Computed values

Formula  Symmetry  Method  ΔHf [eV per atom]
cesium lithium gallium iodide (Cs2LiGaI6)  P4/mmm  PBE  -1.11
Ta-Co-Ni compound Ta6Co6Ni  R-3m  PBE  -0.25